First-principles data

* Zr₂Co₃Zn [R3̄m]: r2SCAN number of electrons in occupied 4d states per Zr atom 3.3, occupied Zr 4d band center relative to the Fermi level -2.21 eV, number of electrons in occupied 3d states per Co atom 7.7, occupied Co 3d band center relative to the Fermi level -2.67 eV, number of electrons in occupied 3d states per Zn atom 9.9, occupied Zn 3d band center relative to the Fermi level -7.43 eV
* SrTaO3 [Imma]: r2SCAN mean atomic volume 13.1 A^3/atom
* Bi₂NiTiO₆ [R3]: r²SCAN+U average net Bader charge per Bi atom 1.96 e, average net Bader charge per Ni atom 1.35 e, average net Bader charge per Ti atom 2.34 e, average net Bader charge per O atom -1.27 e
* V14WFe [Cmmm]: r2SCAN W magnetic moment -0.15 μB, Fe magnetic moment -1.76 μB
* K₂Pa₂O₅F₂ [I4/mmm]: r2SCAN average net Bader charge per K atom 0.88 e, average net Bader charge per Pa atom 3.03 e, average net Bader charge per O atom -1.24 e, average net Bader charge per F atom -0.82 e
* Hf₃ZrCu₂ [P4mm]: r2SCAN average QTAIM atomic volume of Hf 18.1 Å3, average QTAIM atomic volume of Zr 17.7 Å3, average QTAIM atomic volume of Cu 19.0 Å3
* Rb₂PmBiS₄ [P2/m]: r²SCAN+rVV10 (remark: 4f levels left out) calculated smallest valence-to-conduction band separation at the same k-point 2.54 eV
* AgCuTiTe₃ [C2/m]: r²SCAN+rVV10 number of electrons in occupied 4d states per Ag atom 9.8, mean energy of the filled silver 4d states measured from the valence band edge -4.79 eV, number of electrons in occupied 3d states per Cu atom 9.8, mean energy of the filled copper 3d states measured from the valence band edge -2.95 eV, number of electrons in occupied 3d states per Ti atom 2.8, mean energy of the filled titanium 3d states measured from the valence band edge -2.18 eV